First-principles data

We ran r2SCAN meta-GGA on BaMgAu2In (I-4m2, No. 119) and found that its real part of the relative permittivity at 633 nm is -12 and its imaginary relative permittivity (2nk) at 633 nm is 10.